We ran LDA on AlBN2 in P-6m2 (at 6 GPa) and found that its CBM effective mass is 0.45 mₑ.
We ran PBE on orthorhombic WPtNi in Imm2 ([001]–[100] shear strain: +2.4%) and found that its theoretical bandgap is 0.00 eV.
When C54 TiSi2 in Fddd (under biaxial strain of -2.4% in the (001) plane) is calculated with PET-OMAD-S (machine-learned potential), the strain energy per atom is 15.81 meV per atom and the mean in-plane stress (negative in compression) is -8.072 GPa.
When bcc Fe in Im-3m (+2.4% uniaxial strain along [001], other dimensions held) is calculated with EAM (force field), the strain energy per atom is 5.195 meV per atom and the uniaxial stress (tension positive) is 6.017 GPa.